Computed values

Task: estimate the r2SCAN+D3(BJ)+SOC result for a (100)-oriented surface of Zn2IrTa (space group I-4m2, No. 119) (10.4 Å film).
Answer: vacuum work function 4.79 eV

Q: What does r2SCAN+D3(BJ) give for a free-standing 2D crystal of InSbTe3 (space group P2/m, No. 10) (1 layer) (remark: doubtful)?
A: The vacuum work function is 5.28 eV.